Calculated properties

Compound  Symmetry  Functional  rms atomic displacement of magnesium per Cartesian direction at 298 K [Å]  rms atomic displacement of manganese per Cartesian direction at 298 K [Å]  rms atomic displacement of gallium per Cartesian direction at 298 K [Å]  rms atomic displacement of oxygen per Cartesian direction at 298 K [Å]
MgMnGa2O6  No. 146  r2SCAN+U  0.067  0.052  0.060  0.066